Computed values

LAK on r2SCAN geometries run on amorphous InGaZnO4 (a-InGaZnO4), O atom (bonded to 2 In and 2 Ga; 3.01 Å from the defect) at interstitial H (charge -1; as H on metal; nearest metals In at 1.7 Å, Ga at 2.4 Å, In at 2.6 Å, In at 3.1 Å and In at 3.2 Å) (remark: such values missed their lab check; a learned potential made the glass; usually not the lowest form at this charge) finished: C_Q(¹⁷O) = 1.96 MHz